Calculations on a (10-11)-oriented ilmenite-type LiNbO3 surface (#148) (17.3-Å-thick slab) with vdW-DF2 yield an electron affinity of 4.07 eV. In the lab, LiNbO3 (R3c) shows an electron affinity of 1.5 eV. With HSEsol, we obtain for the (100) surface of ZrGeO4 (I-4m2) (3.9 Å film) an electron affinity of 4.23 eV. Calculations on a nanosheet of Hf2ZrSe6 (#12) (2-layer) with LDA yield an electron affinity of 5.46 eV. Calculations on a (11-20)-oriented ordered In0.5Ga0.5As surface (#156) (4.2-Å-thick slab) with optB88-vdW yield an electron affinity of 3.67 eV.